DFT results

Q: What does CCSD(T)//ωB97X-D3(BJ) give for the gas-phase ion-pair formation e⁻ + GaCl2(PH3) → GaCl(PH3)⁺ + Cl⁻ + e⁻ (remark: not checked against measurements)?
A: The 0 K thermochemical threshold energy is 7.12 eV.

Q: What does ωB97M-V//ωB97X-D3(BJ) give for the gas-phase dissociative electron attachment e⁻ + TaF5(NHMe2) → TaF4(NHMe2) + F⁻ (remark: not checked against measurements)?
A: The 0 K thermochemical threshold energy is 2.95 eV.

Q: What does r2SCAN-D4//ωB97X-D3(BJ) give for the gas-phase ion-pair formation e⁻ + Co(CO)(NO)(NCMe) → Co(CO)(NCMe)⁺ + NO⁻ + e⁻ (NCMe: acetonitrile) (remark: not checked against measurements)?
A: The 0 K thermochemical threshold energy is 7.95 eV.

Q: What does r2SCAN-D4//ωB97X-D3(BJ) give for the process e⁻ + Co(SiH3)(CO) → Co(SiH3)⁻ + CO (DEA, gas phase) (remark: not checked against measurements; a ground state's spin is unsure)?
A: The 0 K thermochemical threshold energy is 0.76 eV.

Q: What does B2GP-PLYP-D3(BJ)//ωB97X-D3(BJ) give for the gas-phase ion-pair formation e⁻ + BMe2(NHtBu) → BMe(NHtBu)⁺ + CH3⁻ + e⁻ (remark: not checked against measurements)?
A: The 0 K thermochemical threshold energy is 9.76 eV.

Q: What does ωB97M-V//ωB97X-D3(BJ) give for the gas-phase dissociative ionization e⁻ + CNMe → CH2NC⁺ + H + 2 e⁻ (parent molecule: methyl isocyanide)?
A: The 0 K thermochemical threshold energy is 13.32 eV.

Task: estimate the r2SCAN-D4//ωB97X-D3(BJ) result for the gas-phase ion-pair formation e⁻ + ReO3(OMe) → ReO2(OMe)⁺ + O⁻ + e⁻ (remark: not checked against measurements).
Answer: 0 K thermochemical threshold energy 13.62 eV

Q: What does PBE0-D3(BJ)//ωB97X-D3(BJ) give for the gas-phase dissociative electron attachment e⁻ + SbPhCl2 → SbPhCl⁻ + Cl (remark: not checked against measurements)?
A: The 0 K thermochemical threshold energy is 1.71 eV.

Task: estimate the CCSD(T)//ωB97X-D3(BJ) result for the gas-phase dissociative electron attachment e⁻ + SiFBrI2 → SiFI2 + Br⁻ (remark: not checked against measurements).
Answer: 0 K thermochemical threshold energy 0.52 eV

Q: What does ωB97M-V//ωB97X-D3(BJ) give for the gas-phase dissociative electron attachment e⁻ + FeCp(CO) → FeCp⁻ + CO (remark: not checked against measurements)?
A: The 0 K thermochemical threshold energy is 0.82 eV.

Task: estimate the CCSD(T)//ωB97X-D3(BJ) result for the gas-phase dissociative electron attachment e⁻ + CBr3I → CBr2I + Br⁻ (remark: not checked against measurements).
Answer: 0 K thermochemical threshold energy -1.04 eV

Q: What does ωB97M-V//ωB97X-D3(BJ) give for the gas-phase ion-pair formation e⁻ + SiMe3(SH) → SiMe3⁺ + SH⁻ + e⁻ (remark: not checked against measurements)?
A: The 0 K thermochemical threshold energy is 7.90 eV.

Task: estimate the ωB97M-V//ωB97X-D3(BJ) result for the gas-phase electron-impact dissociative ionization MoOF4 + e⁻ → F⁺ + MoOF3 + 2e⁻ (remark: not checked against measurements).
Answer: 0 K thermochemical threshold energy 21.69 eV

Q: What does B2GP-PLYP-D3(BJ)//ωB97X-D3(BJ) give for the gas-phase dissociative electron attachment e⁻ + IrCp(chd) → Ir(chd)⁻ + Cp (chd: 1,3-cyclohexadiene) (remark: not checked against measurements)?
A: The 0 K thermochemical threshold energy is 5.06 eV.

Task: estimate the r2SCAN-D4//ωB97X-D3(BJ) result for the gas-phase ion-pair formation e⁻ + CF3C≡CF → CF3⁺ + C2F⁻ + e⁻ (parent molecule: tetrafluoropropyne) (remark: not checked against measurements).
Answer: 0 K thermochemical threshold energy 11.19 eV

Q: What does PBE0-D3(BJ)//ωB97X-D3(BJ) give for the gas-phase dissociative electron attachment e⁻ + SiCl2(NCMe) → SiCl(NCMe)⁻ + Cl (NCMe: acetonitrile) (remark: not checked against measurements)?
A: The 0 K thermochemical threshold energy is 2.54 eV.